Computed values

CaGeO24S6Sn2 [R3, rhombohedral]
functional: r²SCANh
volume: 15 Å³/atom

CsPd6Te2 [P4/mmm, tetragonal]
functional: DFT-r2SCAN
volume: 23 Å³/atom